Calculated properties

Within G0W0@r²SCAN, before the exciton, monoclinic BNaO6Si2 in C2, #5 is found to have a calculated band gap by G0W0, before the exciton of 8.68 eV.

orthorhombic B2Be2O5 in Cmc2_1, #36 was studied in G0W0@r²SCAN, before the exciton, where its calculated band gap by G0W0, before the exciton equals 11.10 eV.

NbICl3 in Imm2 was studied in G0W0@r²SCAN, before the exciton, where its calculated band gap by G0W0, before the exciton equals 1.27 eV.

Within G0W0@r²SCAN, before the exciton, trigonal BrGaMgSe2 in P3m1, #156 is found to have a calculated band gap by G0W0, before the exciton of 2.66 eV.